{"compound": "TaWMoN₃", "space_group": "R3", "method": "DFT-r2SCAN", "density of electronic states g(E) within roughly 0.2 eV on either side of the Fermi level [states/eV per atom]": 0.478, "orientationally averaged unscreened plasma frequency [eV]": 6.101, "intraband plasma frequency ω_p (E ∥ ab) [eV]": 5.898, "ω_p ∥ c [eV]": 6.487, "direction-averaged ρλ [10⁻¹⁶ Ω m²]": 7.425, "ρλ figure of merit for basal-plane transport [10⁻¹⁶ Ω m²]": 7.796}
{"compound": "V₂AuCu", "space_group": "P4mm", "method": "AM05", "density of electronic states g(E) within roughly 0.2 eV on either side of the Fermi level [states/eV per atom]": 1.220, "mean Fermi speed [10⁵ m/s]": 2.312}
{"compound": "PtNi₅Sn₂", "space_group": "I4/mmm", "method": "MS0", "remark": "doubtful: the average over energy may be far from the value at the Fermi level itself, and can even change the other way", "density of electronic states g(E) within roughly 0.2 eV on either side of the Fermi level [states/eV per atom]": 0.563}
{"compound": "MnP-type NiGe", "system": "-2% biaxial strain in the (001) plane", "method": "rMS-RPBEl", "density of electronic states g(E) within roughly 0.2 eV on either side of the Fermi level [states/eV per atom]": 0.344}
{"compound": "MnFe₂ZnN", "space_group": "P4/mmm", "system": "+2% biaxial strain in the (110) plane", "method": "r²SCAN+rVV10", "density of electronic states g(E) within roughly 0.2 eV on either side of the Fermi level [states/eV per atom]": 0.450, "spin polarisation in the vicinity of the Fermi level [%]": -66.44, "maximum site-projected spin moment [μB]": 3.273, "E_strain [meV/atom]": 8.506, "average in-plane stress (σ_xx + σ_yy)/2 (tensile > 0) [GPa]": 5.784}
{"compound": "TiCoSi", "space_group": "P-62m", "method": "r²SCAN+rVV10", "density of electronic states g(E) within roughly 0.2 eV on either side of the Fermi level [states/eV per atom]": 0.642}
{"compound": "ZrRu₃Si₂", "space_group": "P6/mmm", "method": "BEEF-vdW", "density of electronic states g(E) within roughly 0.2 eV on either side of the Fermi level [states/eV per atom]": 0.727}
{"compound": "RhGeO4", "space_group": "Cmmm", "system": "-1% uniaxial strain along [010]", "method": "DFT (LDA)", "density of electronic states g(E) within roughly 0.2 eV on either side of the Fermi level [states/eV per atom]": 0.464, "E_strain [meV/atom]": 1.707, "uniaxial stress σ (positive in tension) [GPa]": -5.835}
{"compound": "YNiHgGe2", "space_group": "I-4m2", "system": "+0.75% biaxial strain in the (001) plane", "method": "DFT (LDA)", "density of electronic states g(E) within roughly 0.2 eV on either side of the Fermi level [states/eV per atom]": 0.249, "E_strain [meV/atom]": 0.870, "average in-plane stress (σ_xx + σ_yy)/2 (tensile > 0) [GPa]": 1.013}
{"compound": "TiNb₂Cr", "space_group": "P4/mmm", "method": "MS0", "density of electronic states g(E) within roughly 0.2 eV on either side of the Fermi level [states/eV per atom]": 1.184, "mean Fermi speed [10⁵ m/s]": 3.837}
{"compound": "VFe₂Si", "space_group": "Fm3̄m", "system": "at 7.5 GPa", "method": "DFT (LDA)", "density of electronic states g(E) within roughly 0.2 eV on either side of the Fermi level [states/eV per atom]": 1.125, "mean Fermi speed [10⁵ m/s]": 1.627, "spin polarisation in the vicinity of the Fermi level [%]": 49.90, "maximum site-projected spin moment [μB]": 0.337}
{"compound": "TiRu₄Pt", "space_group": "F4̄3m", "method": "DFT (LDA)", "density of electronic states g(E) within roughly 0.2 eV on either side of the Fermi level [states/eV per atom]": 1.650}
{"compound": "Cr₂Mn", "space_group": "Cmcm", "system": "-1.6% biaxial strain in the (010) plane", "method": "DFT-r2SCAN", "density of electronic states g(E) within roughly 0.2 eV on either side of the Fermi level [states/eV per atom]": 1.067, "E_strain [meV/atom]": 9.055, "average in-plane stress (σ_xx + σ_yy)/2 (tensile > 0) [GPa]": -8.489}
{"compound": "CaLiBi", "space_group": "I4/mmm", "method": "WC", "density of electronic states g(E) within roughly 0.2 eV on either side of the Fermi level [states/eV per atom]": 0.280}
{"compound": "CaSc₂Te₃", "space_group": "P3̄m1", "system": "on the lattice of CaY2Te3", "method": "r²SCAN+rVV10", "density of electronic states g(E) within roughly 0.2 eV on either side of the Fermi level [states/eV per atom]": 0.497}
{"compound": "AuNiP", "space_group": "P4/nmm", "method": "revTPSS", "density of electronic states g(E) within roughly 0.2 eV on either side of the Fermi level [states/eV per atom]": 0.670}